CoGeNi3Si3 (#44)
functional: DFT (PBEsol)
mean distance from Co to its 6 nearest neighbours: 2.357 Å

Co3LaNi2 (#65)
functional: DFT (PBEsol)
mean distance from Co to its 6 nearest neighbours: 2.410 Å